Simulation summary

Formula	Space group	Functional	Configurational energy relative to the ordered R3m structure containing 17% unlike pairs [meV atom⁻¹]
ScSb$_{3}$Se$_{6}$	R$\bar{3}$m	r2SCAN+rVV10	3.395